Computed values

Crystal & Symmetry & Case & Method & Remark & Result \\
\hline
amorphous In-Ga-Zn oxide (In:Ga:Zn = 5:1:6) & - & O atom (bonded to 1 In, 1 Ga and 1 Zn; 2.97 Å from the defect) at an O vacancy with one H 2.1 Å away (charge -1; as H on metal; the missing O was bonded to 2 In and 2 Zn; the metals nearest to the vacant site are In at 1.4 Å, Zn at 2.2 Å, Zn at 2.6 Å, Zn at 2.7 Å and In at 2.7 Å) & r²SCAN & such values missed their lab check; a learned potential made the glass; the structure isn't a minimum in HSE06; it may ionize in a larger cell; metals trap two of the electrons, and in HSE06 such forms are almost never as stable as charge +1 & oxygen-17 quadrupolar coupling C_Q 3.77 MHz; EFG asymmetry parameter η 0.77 \\
β-Si3N4(0001) slab with 6.0 NH2 and 6.0 NH surface sites per nm² & - & reaction N-H* + SiHMe(OEt)2 → N-SiHMe(OEt)* + EtOH (first ligand exchange), calculated in a cell of 1.50 square nanometers & transition-state theory on HSE06-D3(BJ)//r²SCAN+rVV10 & r2SCAN+rVV10 missed its lab check on barriers; a higher saddle may lie on the way & log_10 k(100 °C) for barrier crossing by the adsorbed reactant (k in s⁻¹) -4.9; log_10 k(200 °C) for barrier crossing by the adsorbed reactant (k in s⁻¹) -1.4; log_10 k(300 °C) for barrier crossing by the adsorbed reactant (k in s⁻¹) 0.9; log_10 k(400 °C) for barrier crossing by the adsorbed reactant (k in s⁻¹) 2.5 \\
one O atom on free-standing monolayer h-BN with a divacancy & - & - & RPBE-D3(0) on r²SCAN+rVV10 geometries & barely checked against measurements & binding energy at the most stable site (relative to the free atom, positive if bound) 8.40 eV; energy relative to ½ O2, at its deepest site -5.51 eV; relative stability vs an adatom on the pristine sheet at the deepest site (negative = more stable) -6.79 eV \\
SiCl4* → SiCl3* + Cl* step on Si-terminated Mo3Si(110) at a CO precoverage of 3.0 nm⁻² & - & 1.35 nm² of surface per periodic cell & r²SCAN+rVV10//rev-vdW-DF2 & the same calculation in rev-vdW-DF2 missed its lab check on clean surfaces' barriers; DFT didn't follow the whole path; the clean surface's value is doubtful & transition-state energy relative to that on the clean surface, both referenced to the gas phase 0.05 eV \\
wurtzite gallium nitride & P63mc, #186 & vacancy–phosphorus defect pair (V_{N}–P_{N}), net spin moment: 0 μB for charge +3, 1 μB for charge +2 & DD-r²SCAN + one-dimensional multiphonon theory with HSE06 coupling & one charge is never the lowest (negative U); from an extrapolated curve; other routes probably dominate; such values missed their lab check badly, and real capture can be far faster & σn(T = 300 K) for direct multiphonon capture of an electron at a defect of charge +3 1.9e-24 cm² \\
amorphous In-Ga-Zn-O (In:Ga:Zn = 3:1:1) & - & O atom (bonded to 3 In; 3.29 Å from the defect) at an O vacancy (charge 0; the missing O was bonded to 4 In; nearest metals In at 1.8 Å, In at 1.9 Å, In at 2.3 Å, In at 2.8 Å and Zn at 3.8 Å) & r²SCAN & such values missed their lab check; a learned potential made the glass; the structure isn't a minimum in HSE06; includes a lasting rearrangement of the glass & oxygen-17 quadrupolar coupling C_Q 3.73 MHz; EFG asymmetry parameter η 0.60 \\
SiBrN(CH3)2(ads) on the mixed Si–Ti termination of C54-TiSi2(131) (unit cell edges a < b < c) & - & - & rev-vdW-DF2 & a pose with a barely broken bond is lower; some starts fell apart, so it may be short-lived & smallest bond length between N of the adsorbate and Ti of the surface 2.26 angstrom; nearest-neighbor distance from adsorbate Si to surface Si 2.51 angstrom; smallest bond length between Si of the adsorbate and Ti of the surface 2.57 angstrom; smallest bond length between Br of the adsorbate and Ti of the surface 2.67 angstrom; max. C-N bond length (adsorbate) 1.49 angstrom; N–Si bond length in the adsorbate 1.84 angstrom \\
5-fold site of α-AlF3(01-12) & - & ligand transfer F* + HI → I* + HF, which hands I to a top Al atom (originally bonded to 5 F), simulation cell with a 1.92 nm² cross-section parallel to the surface & ωB97M-V//r²SCAN+rVV10 & not checked against measurements & energy of the most strongly bound state found relative to the separated reactants -1.07 eV; ΔEr from the lowest-energy bound state found to the separated products 1.55 eV \\
CoAl (cobalt aluminide) & Pm-3m, #221 & [001] shear on (110) at fixed hydrostatic p = 4 GPa, other σij relaxed, σ and ε taken with respect to the unsheared state at p & r²SCAN & run without spin, though a magnetic state lies lower at the highest stress & ΔH_strain at 21% shear strain 222.8 meV atom⁻¹; ΔH_strain at 24.5% shear strain 287.0 meV atom⁻¹; ΔH_strain at 28% shear strain 353.4 meV atom⁻¹; ΔH_strain at 31.5% shear strain 419.9 meV atom⁻¹; ΔH_strain at 35% shear strain 485.4 meV atom⁻¹ \\
inward diffusive transport of F at the mixed Co–Si termination of CoSi2(110) & - & 8 F adatoms per cell (9.9 per nm²), the least tightly bound one going from its lowest-energy adsorbed state to its lowest-energy absorbed state up to 2.15 Å deep, the rest staying on the surface & r²SCAN+rVV10 on rescaled rev-vdW-DF2 geometries & not checked against measurements; the shallow and deep sites lie at nearly one depth; the layer reconstructs the surface, and other reconstructions may be lower; metastable, as a structure with a displaced host atom lies lower; the saddle leads to a state with another adatom moved & overall classical barrier height (ZPE excluded) 3.47 eV \\
wurtzite AlN & P63mc & Zn on Al's site next to a vacancy of Al, charge 0, spin 1, about Cs symmetry, nucleus: Zn with 4 N at 1.98 to 2.04 Å, part of the defect, 3.16 Å from the atom with the most spin & PBEsol on HSE06 geometries & the ground state is unsure; may be spin-contaminated & CQ(⁶⁷Zn) 20.1 MHz; spin density integrated over the atom's Voronoi cell -0.027 electrons \\
otherwise H-covered Si(001)-2×1 with rebonded SB steps & - & reaction Ge2H6(g) → Ge2H5* + H* (dissociative adsorption) at the two atoms of the upper terrace's last dimer (bare Si and bare Si), 4.73 nm² cell & transition-state theory on RPBE//r²SCAN+rVV10 & r2SCAN+rVV10 missed its lab check on barriers & log10(rate/s⁻¹) per free site from the gas at 1 Torr, 400 °C -1.1; log10(rate/s⁻¹) per free site from the gas at 1 Torr, 600 °C -0.5; log10(rate/s⁻¹) per free site from the gas at 1 Torr, 800 °C -0.1; log10(rate/s⁻¹) per free site from the gas at 1 Torr, 1000 °C 0.2 \\